Computed values

PBEsol run on HfTaPd₁₀ (space group C2/m, no. 12) finished: bulk modulus = 207 GPa